Calculations on ScHf$_{2}$Zn$_{3}$ intermetallic (P4/mmm, No. 123) with r2SCAN meta-GGA yield a reflectance at 450 nm of 53 %, a reflectance at 550 nm of 55 %, a reflectance at 633 nm of 54 % and a reflectance at 650 nm of 54 %. Calculations on WC-type tantalum arsenide with r2SCAN meta-GGA yield a bare intraband plasma frequency ħω_p of 1.92 eV, a lowest unscreened intraband plasma energy over electric-field directions of 1.68 eV, a lowest-energy plasmon of 21.10 eV, a solar absorptance α$_{s}$ (opaque) of 51 %, a luminous transmittance of a 10 nm thick film of 21 % and a hyperbolic window width of 0.00 eV. With r2SCAN meta-GGA, we obtain for K$_{4}$CaF$_{6}$ (potassium calcium fluoride) (R$\bar{3}$c, No. 167) an E_above_hull of 29 meV atom⁻¹, a cohesive energy of 4.24 eV atom⁻¹ and a ρ$_{calc}$ of 2.62 g cm⁻³. Calculations on Ag3TiBr2F6 (C2/m) with r2SCAN meta-GGA yield a ρλ product along the least favorable axis of 111 ×10⁻¹⁶ Ω m² and a current spin polarization of -53 %. With r2SCAN meta-GGA, we obtain for TmMgIn intermetallic (P$\bar{6}$2m, No. 189) a bulk modulus K of 61 GPa. With r2SCAN+rVV10, we obtain for Cs$_{2}$Pt$_{3}$Se$_{4}$ (cesium platinum selenide) (Fmmm, No. 69) a single-crystal elastic constant C11 of 64.5 GPa, a single-crystal elastic constant C12 of 35.6 GPa, a single-crystal elastic constant C13 of 11.8 GPa, a single-crystal elastic constant C22 of 67.2 GPa, a single-crystal elastic constant C23 of 16.3 GPa and a single-crystal elastic constant C33 of 27.8 GPa. With r2SCAN meta-GGA, we obtain for Ba$_{6}$Sr$_{3}$Ca$_{2}$ intermetallic (C2/m, No. 12) a mean Bader effective charge Q$_{B}$ of Ba of 0.29 e, a mean Bader effective charge Q$_{B}$ of Sr of -0.18 e and a mean Bader effective charge Q$_{B}$ of Ca of -0.52 e. Calculations on BiBa$_{6}$Sb$_{2}$P (P2$_{1}$/c, No. 14) with r2SCAN+rVV10 yield a hole mass along the b-axis of 2.6 m_0, a hole effective mass m$_{h}$* at 5° from [100] of 3.0 m_0 and an effective hole mass along a direction tilted 5° from the normal to the a–b plane of 4.3 m_0.